Calculated properties

compound & symmetry & case & method & remark & result & expt. \\
\hline
ordered MoS$_{0.5}$Se$_{1.5}$ & #31 & (001) in-plane biaxial strain of -2.4% & GFN1-xTB (tight binding) & doubtful: it relaxed to a cell whose proportions differ from the given one's by over 8% & volume 18.8 Å³ per atom & - \\
ordered MnS$_{0.5}$Te$_{0.5}$ & #8 & - & RPBE & - & net moment 2.48 μB per atom & - \\
SiC & #187 & - & DFT (PBEsol) & - & density 3.722 g/cm³; mean distance to the nearest neighbour 2.080 Å; lattice constant a 2.844 Å; lattice constant c 2.554 Å; shortest distance from Si to another atom 2.080 Å & SiC (hexagonal, P63mc): density = 3.17 g/cm³ (single crystal) \\
TlAs & Pm-3m & - & DFT-LDA & - & density of states within about 0.2 eV of the Fermi level 0.599 states/eV per atom & - \\
LaMnSi (lanthanum manganese silicide) & #129 & antiferromagnetic order between adjacent (110) planes & DFT-LDA & doubtful: it includes the strain energy of another functional's geometry & energy relative to the ferromagnetic start -11.27 meV per Mn atom & - \\
Ti$_2$PtNiSi$_4$ (titanium platinum nickel silicide) & #6 & - & DFT (PBE) & - & shortest distance from Si to its first shell of neighbours 2.382 Å; longest distance from Si to its first shell of neighbours 2.959 Å & - \\
Na3BN2 & P21/c & - & DFT (PBEsol) & - & hole mass (harmonic mean over directions) 3.226 m_e & - \\
MgZn$_2$Se$_3$ (magnesium zinc selenide) & #71 & - & PET-OMAD-S (machine-learned potential) & without LO-TO splitting & top optical phonon 239 cm⁻¹ & - \\
ordered Hf$_{0.5}$Zr$_{0.5}$O$_2$ & #11 & +1% [100] uniaxial strain, lateral dimensions fixed & DFT (PBEsol) & doubtful & hole mass (harmonic mean over directions) 1.206 m_e & - \\
Hg6Si2O7 & C2/m & -1% biaxial strain in the (010) plane & DFT (PBEsol) & - & longest distance from Hg to its first shell of neighbours 2.140 Å; strain normal to the (010) plane 2.049 % & - \\
Ce2InO2 & I4/mmm & - & SevenNet-0 (machine-learned potential) & - & shear modulus (Hill average) 36.50 GPa; Young's modulus (Hill average) 93.79 GPa; elastic constant C11 120.3 GPa; elastic constant C12 54.16 GPa; elastic constant C13 49.22 GPa; elastic constant C33 108.9 GPa & - \\
RuCoNiSi6 & I4mm & - & SevenNet-0 (machine-learned potential) & - & shear modulus (Hill average) 13.70 GPa; Young's modulus (Hill average) 39.91 GPa; elastic constant C11 168.2 GPa; elastic constant C12 138.1 GPa; elastic constant C13 152.4 GPa; elastic constant C33 185.6 GPa & - \\
ordered Ge$_{0.125}$Si$_{0.875}$ & #115 & - & r2SCAN meta-GGA & - & shear modulus (Hill average) 68.09 GPa; Young's modulus (Hill average) 164.7 GPa; elastic constant C11 194.1 GPa; elastic constant C12 30.38 GPa; elastic constant C13 59.54 GPa & - \\
ordered Zr$_{0.5}$Hf$_{0.5}$N & #123 & - & PET-OMat-S (machine-learned potential) & - & shear modulus (Hill average) 131.7 GPa; Young's modulus (Hill average) 335.4 GPa; elastic constant C11 413.2 GPa; elastic constant C12 208.7 GPa; elastic constant C13 118.7 GPa; elastic constant C33 503.5 GPa & - \\
Fe-Co-Pd compound Fe$_2$CoPd & #123 & -3.6% [001] uniaxial strain, lateral dimensions fixed & SevenNet-l3i5 (machine-learned potential) & doubtful: it relaxed to a cell whose proportions differ from the given one's by over 8% & energy relative to the unstrained cell 10.07 meV/atom; uniaxial stress, positive in tension -6.894 GPa & - \\
CrNbCSi & #160 & external pressure of 6 GPa & PET-OMat-S (machine-learned potential) & - & volume 12.3 Å³ per atom & - \\
Hf$_5$ZrN$_6$ (hafnium zirconium nitride) & #187 & (11-20) in-plane biaxial strain of -2.4% & MACE-MPA-0 (machine-learned potential) & - & energy relative to the unstrained cell 24.86 meV/atom; mean in-plane stress, positive in tension -14.71 GPa & - \\
FePd & Pm-3m & - & rev-vdW-DF2 & not the ground state & density of states within about 0.2 eV of the Fermi level 1.464 states/eV per atom; mean Fermi velocity 2.739 10⁵ m/s; spin polarisation near the Fermi level -86.04 %; elastic constant C11 123.6 GPa; elastic constant C12 191.8 GPa; elastic constant C44 73.56 GPa & - \\
SnSi$_5$ (tin silicide) & #44 & (001) in-plane biaxial strain of -2% & GFN1-xTB (tight binding) & - & volume 22.8 Å³ per atom & - \\
In$_3$GaAl$_2$Sb$_6$ (indium gallium aluminum antimonide) & #115 & (001) in-plane biaxial strain of -1% & DFT (PBEsol) & - & energy relative to the unstrained cell 1.412 meV/atom; mean in-plane stress, positive in tension -0.710 GPa & - \\
BiK$_2$SbO$_6$ & #225 & external pressure of 9 GPa & r2SCAN meta-GGA & - & calculated band gap 0.00 eV & - \\
BaCuP (barium copper phosphide) & #194 & ε_[0001] = +0.5%, uniaxial & vdW-DF & - & density of states within about 0.2 eV of the Fermi level 0.073 states/eV per atom; energy relative to the unstrained cell 0.231 meV/atom; uniaxial stress, positive in tension 0.382 GPa & - \\
Ag6Cr2GeF18 & P321 & - & PBE+U & - & energy of formation -2.13 eV per atom & - \\
tetragonal TiBaO$_3$ & #99 & ε_[100] = -2%, uniaxial & HSE06 hybrid DFT & - & calculated band gap 3.35 eV & unstrained TiBaO3 (P4mm): band gap = 3.15 eV \\
ZrRuSi & P-62m & +3% biaxial strain in the (11-20) plane, other dimensions held & r2SCAN meta-GGA & - & mean distance to the nearest neighbour 2.622 Å; shortest distance from Zr to its first shell of neighbours 2.784 Å; longest distance from Zr to its first shell of neighbours 3.138 Å & - \\
PbGeO3 & Pm-3m & +2% uniaxial strain along [001] & DFT (PBEsol) & - & density 9.531 g/cm³; mean distance to the nearest neighbour 2.077 Å; shortest distance from Ge to its first shell of neighbours 1.909 Å; longest distance from Ge to its first shell of neighbours 1.959 Å; mean transverse strain -0.590 % & unstrained PbGeO3 (phase not stated): density = 6.54 g/cm³ (single crystal) \\
Cd2SSe & P3m1 & -2.4% biaxial strain in the (0001) plane & DFT (PBE) & without LO-TO splitting & top optical phonon 256 cm⁻¹ & - \\
GeBiSbS$_4$ & - & ultrathin sheet & DFT (PBEsol) & doubtful & ionization potential 6.01 eV & - \\
BaF$_6$Sn & R$\bar{3}$, no. 148 & under biaxial strain of +1.5% in the (0001) plane, other dimensions fixed & DFT (PBE) & doubtful & hole mass (harmonic mean over directions) 3.701 m_e & - \\
TiF$_2$Cl$_2$ & #65 & (010) in-plane biaxial strain of -1% & r²SCAN+D3(BJ) & - & calculated smallest direct gap 1.567 eV & - \\
ordered CdSe$_{0.5}$Te$_{0.5}$ & #115 & - & GW (G0W0 from PBE) & - & calculated band gap 1.08 eV & - \\
CdSn$_3$S$_4$ (cadmium tin sulfide) & #166 & ε_[0001] = +3%, uniaxial & DFT (PBE) & - & mean transverse strain -0.950 % & - \\